## CaLaB5O10 (P21/c)
HSE results
calculated band-gap energy: 7.3 eV

## CsVH2Cl8 (C2/m)
r2SCAN+rVV10 results
effective mass of electrons: 4.30 m_0